vdW-DF-cx run on cubic AlCuPtMn (space group No. 216), (1 1 0)-oriented surface, film 4.2 angstroms in thickness finished: net spin moment = 1.07 Bohr magnetons per atom
DFT (r2SCAN) run on tetragonal Zn2Co5Mn (space group No. 139), (1 0 0)-oriented surface, film 4.0 angstroms in thickness finished: net spin moment = 1.60 Bohr magnetons per atom
DFT (r2SCAN) run on rhombohedral AlCoF6 (space group No. 148), (10-10)-oriented surface, film 4.3 angstroms in thickness finished: net spin moment = 0.50 Bohr magnetons per atom
DFT (r2SCAN) run on Ni4Pd, (110) surface slab, ~9 Å slab cut parallel to {100} of the cubic parent structure, with Fe occupying the outermost Pd sites finished: net spin moment = 0.86 Bohr magnetons per atom
vdW-DF2 run on CoAg2Al2 (space group I4mm), (110) surface, 14.6 Å film finished: net spin moment = 0.12 Bohr magnetons per atom
DFT (LDA) run on IrCo3Ni2 (space group P3m1), (11-20) surface, 6.4 Å film finished: net spin moment = 1.10 Bohr magnetons per atom
optPBE-vdW run on tetragonal ZnNi4 (space group No. 87), (1 0 1)-oriented surface, film 8.9 angstroms in thickness finished: net spin moment = 0.32 Bohr magnetons per atom
DFT (r2SCAN) run on hexagonal potassium chromite (space group No. 194), (11-20)-oriented surface, film 6.1 angstroms in thickness (remark: not the ground state) finished: net spin moment = 0.75 Bohr magnetons per atom